DFT results

According to transition-state theory on r2SCAN+rVV10 (no better than guessing on published processes), the initial uptake of MoO2Cl2 with no inhibitor on bare Mo(110) versus bare amorphous HfO2 (precursor pressure at the surface 10 Pa) (remark: this method missed its lab check on sticking probabilities; first steps on ideal surfaces, not a film's selectivity; one patch of a glass that a learned potential made; this approach missed its lab check on selectivity; uptake on Mo(110) may be too high; uptake on bare HfO2 may be too high) has a log10 of the uptake rate on Mo(110) over that on bare HfO2 (250 °C) of 0.0, a log10 of the uptake rate on Mo(110) over that on bare HfO2 (400 °C) of 0.0 and a log10 of the uptake rate on Mo(110) over that on bare HfO2 (550 °C) of 0.0.